First-principles data

SCAN predicts that Pb4Hf2TiSnO12 [Imm2] has a hole mass (harmonic mean over directions) of 0.643 m_e.
GLLB-SC predicts that Ge2 Se3 Sn2 Te1 [Pm] has a hole mass (harmonic mean over directions) of 0.222 m_e.
DFT-LDA predicts that La3 Lu1 O6 [Cm] (remark: doubtful) has a hole mass (harmonic mean over directions) of 2.786 m_e.
DFT (PBEsol) gives Al3 O6 Sc1 [R3] (remark: doubtful) a hole mass (harmonic mean over directions) of 1.023 m_e.